tetragonal YV2Ir2 (No. 139)
functional: DFT (r2SCAN)
Vzz at the Ir nucleus: -19.1 ×10²¹ V/m²
iridium electric field gradient (EFG) asymmetry parameter: 0.00
abs(CQ) for Ir: 377 MHz
highest zero-field quadrupole resonance frequency of the Ir nuclei: 189 MHz